r²SCAN run on tetragonal Sn₄Y (space group I4/m, #87) finished: volume = 26.0 Å³/atom
r²SCAN run on trigonal MgBa₃Si₂O₈ (space group P3̄m1, #164), (112̄0) surface plane finished: ionization energy = 5.66 eV